We ran SCAN+rVV10 on tetragonal Mg-Cu-Zn compound MgCuZn (I4mm) and found that its electronic density of states near the Fermi level (within about 0.2 eV) is 0.230 states/eV per atom and its average band velocity magnitude at E_F is 11.77 10⁵ m/s.
When orthorhombic Al3Cu2ZnZrSc2 (Amm2) is calculated with r2SCAN meta-GGA, the ΔH_f is -0.5 eV atom⁻¹.
We ran DFT (PBEsol) on orthorhombic Ta-Nb-Ru compound TaNbRu3 (Cmcm) and found that its lowest optical phonon frequency at Γ (imaginary shown as negative) is 38.85 cm⁻¹.
When antiperovskite La3InO (Pm-3m) is calculated with mBEEF, the electronic density of states near the Fermi level (within about 0.2 eV) is 0.651 states/eV per atom.
We ran r2SCAN+SOC on orthorhombic tantalum silicide TaSi (Pnma) and found that its electronic density of states near the Fermi level (within about 0.2 eV) is 0.470 states/eV per atom.
When rhombohedral zinc bismuth sulfide Zn2BiS (R-3m) is calculated with HSE06 hybrid DFT, the ΔH_f is -0.2 eV atom⁻¹.
When orthorhombic ordered Sn1.5Si1.5Pb (Amm2) (at 3 GPa) is calculated with DFT-LDA, the lowest optical phonon frequency at Γ (imaginary shown as negative) is 20.12 cm⁻¹.
When trigonal scandium gallium nitride ScGa5N6 (P3m1) is calculated with DFT (PBEsol) (remark: without LO-TO splitting), the maximum zone-center phonon frequency (no LO-TO splitting) is 721 cm⁻¹.
When hexagonal rubidium potassium sodium antimonide RbKNaSb (P6_3mc) is calculated with MS-PBEl (remark: doubtful: the cell isn't fully relaxed), the ΔH_f is -0.4 eV atom⁻¹.
When tetragonal LiSbTe2 (P4mm) is calculated with r2SCAN meta-GGA, the ΔH_f is -0.5 eV atom⁻¹.
When tetragonal yttrium oxyselenide (Y2O2Se) (I4/mmm) is calculated with HSE06 hybrid DFT, the atomic volume is 18 A^3/atom.
When orthorhombic Y2S2Se (Immm) (on the lattice of Sc2S2Se) is calculated with HSE06 hybrid DFT, the computed electronic band gap is 1.9 eV.
We ran HSE06 hybrid DFT on K2NiF4-type MgRb2F4 (+3% uniaxial strain along [100], other dimensions held) (remark: without LO-TO splitting) and found that its maximum zone-center phonon frequency (no LO-TO splitting) is 429 cm⁻¹.
We ran PBEsol+DMFT on cubic niobium cobalt sulfide NbCo3S4 (P-43m) (remark: not the ground state) and found that its computed electronic band gap is 0.0 eV.
We ran r2SCAN+rVV10 on trigonal Ni-Li-Cu compound Ni8Li3Cu (P-3m1) and found that its magnetic moment per atom is 0.4 Bohr magnetons per atom.
When orthorhombic HgAg2GeS2Te2 (Fmm2) is calculated with HSE12+SOC (remark: doubtful), the computed electronic band gap is 0.7 eV.
When trigonal Ga3SbN3As (P3m1) (on the lattice of Ga3AlN3As) is calculated with AM05, the electronic density of states near the Fermi level (within about 0.2 eV) is 0.234 states/eV per atom.
We ran DFT (PBEsol) on rhombohedral Hg7S4Se3 (R3m) and found that its atomic volume is 27 A^3/atom.
When CsKNaP (P-3m1) is calculated with DFT (PBEsol) (remark: doubtful: it relaxed to a cell whose proportions differ from the given one's by over 8%; without LO-TO splitting), the maximum zone-center phonon frequency (no LO-TO splitting) is 182 cm⁻¹.
When trigonal MoHfS2Te2 (P3m1) is calculated with LDA (VWN), the electronic density of states near the Fermi level (within about 0.2 eV) is 0.402 states/eV per atom.
We ran SevenNet-l3i5 (machine-learned potential) on tetragonal Ti-W-Al compound TiWAl (I4mm) (remark: doubtful: it relaxed to a cell whose proportions differ from the given one's by over 8%) and found that its B_0 is 146 GPa.
We ran HSE06 hybrid DFT on orthorhombic scandium aluminum nitride ScAl2N3 (Cmc2_1) and found that its computed minimum direct energy gap is 4.319 eV.
We ran HSE06 hybrid DFT on rhombohedral scandium zinc indium oxide ScZn3InO6 (R3m) (at 2 GPa) and found that its computed minimum direct energy gap is 3.091 eV.
We ran vdW-DF3-opt1 on rhombohedral calcium fluosilicate (CaSiF6) (R-3) and found that its atomic volume is 13 A^3/atom.